{"compound": "Ga6N5Sb", "space_group": "Pm, No. 6", "system": "neutral missing gallium atom (VGa) (site 4 of 6), supercell of 24 atoms", "method": "hybrid DFT (HSE06)", "density of states within about 0.4 eV of the Fermi energy [states/eV per atom]": 0.242}
{"compound": "Sc2HfZn6(10-10) slab", "space_group": "P6/mmm, No. 191", "system": "19.3 Å thick layer", "method": "HISS", "calculated bandgap [eV]": 0.00}
{"compound": "ScSeCl", "system": "2D sheet", "method": "DFT-PBEsol", "E_vac − E_CBM [eV]": 4.70}
{"compound": "NiCdF6", "space_group": "R-3, No. 148", "method": "DFT-PBEsol", "strong-absorption edge at α = 10 × 10⁴ cm⁻¹ [eV]": 1.653, "refractive index at 193 nm": 1.145, "optical extinction coefficient at a wavelength of 193 nm": 0.376}
{"compound": "MnRhAs", "space_group": "P63mc, No. 186", "method": "MS1", "calculated bandgap [eV]": 0.00}
{"compound": "Cd4Mg3ZnO8", "space_group": "P1, No. 1", "method": "DFT (r2SCAN)", "enthalpy of formation [eV/atom]": -1.87}
{"compound": "Ga7As5Sb2", "space_group": "P1", "system": "neutral Sb vacancy (site 2 of 2), 28-atom cell", "method": "DFT-PBEsol", "calculated HOMO-LUMO gap [eV]": 0.000}
{"compound": "potassium cyanide (KCN)", "space_group": "Cc, No. 9", "system": "(010)-oriented surface, 6.5 Å thick layer", "method": "DFT (r2SCAN)", "E_vac − E_VBM [eV]": 6.18}